Computed values

With one-shot HSE06 on r2SCAN+rVV10 orbitals and geometries, we obtain for a substrate-free TiO2 film (tetragonal rutile, P42/mnm) with (110) orientation and 4 layers of cations (2 by 1 cell, each surface having taken up 4 H2O for every 38 Å²) (remark: not checked against measurements; some molecules are loosely bound and turn easily; sensitive to the arrangement of H; one-shot gaps come out too wide in this compound; the k-mesh can miss a band edge) an electron affinity from the bulk CBM, averaged over both surfaces of 3.31 eV.
Calculations on an unsupported (010) nanosheet comprising 6 cationic layers of antipolar Pbca-Hf0.5Zr0.5O2 (indexing cell: 10.0 × 5.2 × 5.1 Å, cation order: alternating Hf/Zr planes, biaxial strain: +1.5%, adsorbates: none) with r2SCAN+rVV10 (remark: not checked against measurements; the k-mesh can miss a band edge) yield an electron affinity from the bulk band edge for the surface with the higher vacuum level of 4.61 eV and an electron affinity (EA) based on the bulk conduction band edge, on the side where the vacuum level is lower of 4.56 eV.
Calculations on a vacuum-separated ZrO2 (001) slab containing 2 cation layers and constructed from the monoclinic structure (space group P21/c) (surface loading of 2 H2O for every 27 Å² of each face) with HSE06 on r2SCAN+rVV10 geometries (remark: not checked against measurements; sensitive to the arrangement of H; the k-mesh can miss a band edge) yield an electron affinity from the bulk CBM, averaged over both surfaces of 1.87 eV.
Calculations on a free-standing (001) film of 5 cation layers cut from antipolar orthorhombic (Pbca) HfO2 (indexed on a 10.0 × 5.2 × 5.0 Å cell, bare) with one-shot HSE06 on r2SCAN+rVV10 orbitals and geometries (remark: not checked against measurements; the k-mesh can miss a band edge) yield an electron affinity from the bulk CBM, averaged over both surfaces of 2.43 eV.